formula & symmetry & system & theory & remark & result & lab value \\
\hline
Ba-I & - & - & rSCAN & - & computed bandgap energy 0.00 eV & band gap = 0 eV (bcc, a metal, no gap) \\
cubic Zr-Co compound ZrCo2 & Fd-3m, no. 227 & - & DFT (PBEsol) & without LO-TO splitting & highest phonon wavenumber at q = 0 (without LO–TO splitting) 311 cm^-1 & - \\
rhombohedral potassium lithium tantalum oxide KLiTa2O6 & R32, no. 155 & - & HSE06@PBE & - & computed bandgap energy 4.38 eV & - \\
tetragonal CeOPRu & P4/nmm, no. 129 & at p = 5 GPa & DFT-LDA & doubtful: the average over energy may be far from the value at the Fermi level itself, and can even change the other way & electronic density of states near the Fermi level (within about 0.2 eV) 1.031 states/eV per atom; spin polarization ratio near the Fermi energy 35.89 % & - \\